r²SCAN predicts that SrMg2SbBi [P3m1] has a formation energy per atom of -0.84 eV/atom. MEAM (force field) predicts that L12 TiCo3 (+1.5% (001) biaxial strain, out-of-plane dimension fixed) has a softest optical mode frequency at q = 0 (negative if unstable) of 164.8 cm^-1. PET-OMAD-S (machine-learned potential) gives V2NP [P6_3/mmc] a polycrystalline shear modulus in the Voigt-Reuss-Hill approximation of 115.9 GPa, a Hill-averaged Young's modulus of 296.8 GPa, an elastic constant C11 of 330.8 GPa, an elastic constant C12 of 113.6 GPa, an elastic constant C13 of 200.1 GPa and an elastic constant C33 of 376.1 GPa. LDA predicts that Li2RhO2F [P-3m1] (remark: doubtful: it includes the strain energy of another functional's geometry) has a formation energy per atom of -2.08 eV/atom.